Computed values

Compound, Symmetry, Method, Result
Cs2TlRuF6, Fm-3m, r2SCAN, CBM effective mass 38.00 m₀
Sc5MgRu4, P4/mmm, r2SCAN, volume-normalised absorption cross-section of a small spherical particle in water over 400–700 nm 16 μm²/μm³; volume-normalised absorption cross-section of a small spherical particle in water over 700–1350 nm 8.6 μm²/μm³
Sr2Ni2Ga3, C2/m, r2SCAN, size of the Ni NMR quadrupolar coupling C_Q 10.0 MHz; highest pure quadrupole resonance frequency of nickel 5.68 MHz
ScNi3Zn9, C2/m, r2SCAN, unscreened Drude plasma frequency ħω_p 4.21 eV; lowest principal unscreened plasma frequency 3.72 eV; lowest plasmon excitation energy 12.97 eV; LSPR quality factor −ε′/ε″ (λ = 633 nm) 0.18; solar absorptance of an opaque sample 34 %; light transmittance τ_v of a 10 nm layer 24 %
Ca3Zn4Sn2, C2/m, r2SCAN, stiffness coefficient c44 45.2 GPa; stiffness coefficient c55 26.5 GPa; stiffness coefficient c66 43.8 GPa; stiffness coefficient c15 -25.9 GPa; stiffness coefficient c25 1.9 GPa; stiffness coefficient c35 -18.7 GPa
ZrCrAs, P-62m, r2SCAN, volume 16.8 Å³/atom
CaMgSc4O8, R3m, r2SCAN, bulk elastic modulus 148 GPa
Rb2Ag2ZrSe3S, P1, r2SCAN+rVV10, hole effective mass at 7° from [110] 0.73 m₀; hole effective mass at 7° from [1−10] 0.88 m₀; hole effective mass perpendicular to the ab plane 1.7 m₀